Crystal & Space group & System & Method & Remark & Result \\
\hline
B2 PdCu & - & point defect Cr$_{\mathrm{Cu}}$, 1 in 16 & PBEsol & doubtful & density of states N(E) averaged over approximately E$_F$ ± 0.4 eV 0.763 states/eV per atom \\
SrPdGa2 & R-3m & (11-20) surface, 10.8 Å film & r2SCAN & - & workfunction 3.7 eV \\
NiSiO$_3$ & C2/c & (001) surface, 9.7 Å film & PBEsol & doubtful: the cells may differ in a second way, such as a distortion that only some of them made, so their differences needn't come from the stated change & valence band maximum below the vacuum level 6.1 eV \\
Ge$_6$TeSe$_2$S$_3$ & P1 & - & PBEsol & doubtful: the gap is so narrow that the bands may be inverted & hole conductivity effective mass (directional harmonic mean) 0.141 m0 \\
ZnO & I4/m & (110) surface, 5.8 Å film & vdW-DF2 & doubtful: it includes the strain energy of another functional's geometry & E$_{surf}$ 0.5 J m-2 \\
TaMoCuAl$_8$ & Cm & point defect Mo$_{\mathrm{Al}}^{0}$ (next to 7 Al, 3 Cu and 2 Mo), 33-atom cell & SG4 & - & density of states N(E) averaged over approximately E$_F$ ± 0.4 eV 0.357 states/eV per atom \\
Ag$_5$Cu$_4$ & I4/mmm & (101) surface, 11.3 Å film & r2SCAN & - & workfunction 4.2 eV \\
Ag$_3$Te & I4/mmm & - & r2SCAN & - & formation energy 0.0 eV per atom \\